| crystal | space group | case | method | remark | ionization energy [eV] | lab value |
|---|---|---|---|---|---|---|
| (100) CuTiF6 surface | P-1, #2 | outermost layer a half-occupied layer of Cu, subsurface F, from the bulk band edges | r2SCAN | - | 8.10 | - |
| (111) Cu2SO4 surface | Fddd, #70 | outermost layer Cu, subsurface O, from the bulk band edges | HSE06 | - | 6.02 | - |
| (001) CaNbO4 surface | P-1, #2 | outermost layer 2 O, subsurface Ca, from the bulk band edges | HSE06 | - | 9.01 | - |
| (110) Ba2V2O7 surface | C2/m, #12 | outermost layer O, subsurface O and Ba, from the bulk band edges | HSE06 | - | 6.76 | - |
| ZrOS | P213 | (110) surface, ending in S over ZrOS, from the bulk band edges | HSE06 | - | 7.05 | - |
| Sb3AsTe6 | P21/m | (10-1) surface, ending in Te over Sb, from the bulk band edges | r2SCAN+rVV10 | - | 4.83 | - |
| (001) Ga4TiO8 surface | C2/m, #12 | outermost layer O, subsurface Ga, from the bulk band edges | HSE06 | - | 9.38 | - |
| KVP2S7 | C2 | (021) surface, ending in S over S and V, from the bulk band edges | HSE06 | - | 6.75 | - |
| C20H26CoF8N4O10 | P-1 | (110) surface, ending in half a plane of H over F (out of OFH), O (out of COH), H (out of H2N), F (out of FH2), COH (out of C2OH), O, CoC2, O, C2O (out of C2OH) and FH2, from the bulk band edges | r2SCAN+rVV10 | - | 4.72 | - |
| CrPSe3S | C2/m | (111) surface, ending in Se over CrS, from the bulk band edges | HSE06 | - | 5.89 | - |
| (10-11) Cu3VSeS3 surface | R3m, #160 | outermost layer a half-occupied layer of Cu, subsurface Se, from the bulk band edges | HSE06 | - | 4.92 | - |
| Sr3Cu2O5 | Immm | (112) surface, ending in SrO over SrO, from the bulk band edges | r2SCAN | - | 3.55 | - |
| Dy2O2(CN2) | P-3m1, #164 | (0001) slab, outermost layer O, subsurface Dy, from the bulk band edges | HSE06 | 4f levels left out | 6.77 | - |
| Gd2OSe2 | Pnma | (001) surface, ending in Se over Gd, Gd, O, Se and Se, from the bulk band edges | HSE06 | - | 6.45 | - |
| (101) TlCdBr3 surface | Pnma, #62 | outermost layer Tl, subsurface Br, Tl, Br, Br and Cd, from the bulk band edges | HSE06 | - | 5.33 | - |
| stannite Cu2HgSiTe4 | I-42m | (110) surface, ending in half a plane of Cu over Te, from the bulk band edges | HSE06 | - | 5.37 | - |
| (0001) Mn2TiO6 surface | P-31m, #162 | outermost layer a half-occupied layer of Ti, subsurface 3 O, from the bulk band edges | r2SCAN+U | - | 8.62 | - |
| paratellurite (TeO2) | - | (100) slab, outermost layer Te, subsurface O, from the bulk band edges | r2SCAN | - | 5.99 | - |
| (100) MnSn4Te5 surface | I4, #79 | outermost layer SnTe, subsurface MnTe, from the bulk band edges | r2SCAN+rVV10 | - | 4.28 | - |
| (001) LaC6N9 surface | Cmcm, #63 | outermost layer N, subsurface 2 C, from the bulk band edges | HSE06 | - | 7.84 | - |
| (01-12) Al2(CN2)3 surface | R-3c, #167 | outermost layer N, subsurface C, from the bulk band edges | HSE06 | - | 7.62 | - |
| (110) fresnoite-type Ba2VSi2O8 surface | - | outermost layer SiO, subsurface 2 O, from the bulk band edges | r2SCAN+U | - | 5.30 | - |
| (101) GaAlTeO6 surface | P42nm, #102 | outermost layer O, subsurface Ga, O, O and Te, from the bulk band edges | r2SCAN | - | 7.38 | - |
| (010) Ag3SnP7 surface | P21/m, #11 | outermost layer AgSnP, subsurface Ag, from the bulk band edges | HSE06 | - | 4.71 | - |
| wurtzite CuI | P63mc | (21-30) surface, ending in CuI over CuI, from the bulk band edges | HSE06 | - | 5.77 | CuI (F-43m): ionisation energy = 6 eV (photoemission threshold) |
| (101) TiGeO4 surface | I-4m2, #119 | outermost layer O, subsurface Ti, from the bulk band edges | r2SCAN | - | 7.38 | - |
| (001) Sr2PdO3 surface | Immm, #71 | outermost layer O, subsurface Sr, from the bulk band edges | HSE06 | - | 3.87 | - |
| (10-1) CsWCl6 surface | C2/c, #15 | outermost layer Cl, subsurface Cl and Cl, from the bulk band edges | r2SCAN+U+rVV10 | - | 6.76 | - |
| Cu2BeGeS4 | I-42m | (101) surface, ending in half a plane of Be over S, from the bulk band edges | r2SCAN | - | 5.55 | - |
| (011) Ba6Mg7F26 surface | Immm, #71 | outermost layer Ba (out of BaF2), subsurface 2 F, from the bulk band edges | r2SCAN | - | 7.87 | - |
| CrP3O9 | P21/c | (001) surface, ending in O (out of 3 O) over CrO (out of CrO3), O, O, P, P, half a plane of O, O, O (out of CrO2), 2 O (out of 3 O) and P, from the bulk band edges | HSE06 | - | 8.27 | - |
| (10-12) SrCd2As2 surface | P-3m1, #164 | outermost layer As, subsurface Cd, from the bulk band edges | r2SCAN+rVV10 | - | 4.42 | - |